DFT results

MACE-MPA-0 (machine-learned potential) predicts that RbPt2S3 (R-3m) has a lowest optical phonon at the zone centre (negative if imaginary) of 33.93 cm⁻¹.
RPBE predicts that LuAl3 (P63/mmc) has a density of states within about 0.2 eV of the Fermi level of 0.408 states/eV per atom.
GGA-PBEsol predicts that trigonal ZnGePAs (P3m1, trigonal) has a density of states within about 0.2 eV of the Fermi level of 0.111 states/eV per atom, a shear modulus (Hill average) of 34.53 GPa, a Young's modulus (Hill average) of 88.88 GPa, an elastic constant C11 of 126.9 GPa, an elastic constant C12 of 60.08 GPa and an elastic constant C13 of 26.85 GPa.
PET-MAD-S 1.6 (machine-learned potential) predicts that HfTiNb2N4 (Pmm2) (remark: without LO-TO splitting) has a highest zone-center phonon of 674 cm-1.